According to r2SCAN+rVV10, a sheet of 2H-WTe2 (P63/mmc) (1 layer) has an electron affinity of 3.72 eV. According to DFT-PBE, the (11-20) face of indium aluminum arsenide (InAl2As3) (P3m1) (4.2 Å film) has an electron affinity of 3.63 eV. According to DFT-PBEsol, the (10-10) surface of MgZnO2 (R-3m) (3.5 Å film) has an electron affinity of 3.99 eV. At the r2SCAN+rVV10 level, a (11-20)-oriented slab of Ga2NAs (about 7 Å thick (on the ordered crystal's own axes), with Sb for the outermost As) shows an electron affinity of 4.14 eV. At the DFT-PBE level, the (001) face of ordered Hf0.5Ti0.5O2 (P2/c) (5.1 Å film) shows an electron affinity of 3.19 eV. At the DFT (LDA) level, an atomically thin sheet of ordered In0.5Ga0.5Se (P-3m1) (2 layers) shows an electron affinity of 4.79 eV. At the DFT (LDA) level, the (010) face of scandium aluminum indium nitride (Sc4AlInN6) (C2/m) (14.0 Å film) shows an electron affinity of 3.25 eV. According to DFT-r2SCAN, the (010) surface of In5GaAs6 (Cm) (6.5 Å film) has an electron affinity of 4.29 eV. According to LAK, an atomically thin sheet of HfSSe has an electron affinity of 4.88 eV. At the DFT-r2SCAN level, the (010) face of BiSbTe4 (C2/m) (4.6 Å film) shows an electron affinity of 3.55 eV. At the DFT-r2SCAN level, the (11-20) surface of InGaTe2 (R-3m) (8.6 Å film) shows an electron affinity of 4.88 eV. According to optB88-vdW, an atomically thin sheet of ordered Hf0.5Zr0.5Se2 (P2_1/m) (2 layers) has an electron affinity of 5.37 eV.